Calculated properties

formula	space group	system	theory	D(E) averaged from about 0.4 eV below to about 0.4 eV above E_F [states/eV per atom]
ordered AlP0.5As0.5	R-3m, #166	neutral antisite arsenic on the aluminum sublattice (next to 6 As), 32-atom supercell	r²SCAN+SOC	0.258